DFT results

At the optB88-vdW//rev-vdW-DF2 level, the elementary step Mo(CH2CHCH2)(CO)* + * → Mo(CH2CHCH2)* + CO* on Mo(110) (remark: the same calculation in rev-vdW-DF2 missed its lab check) shows an activation energy from the adsorbed reactant of 0.95 eV.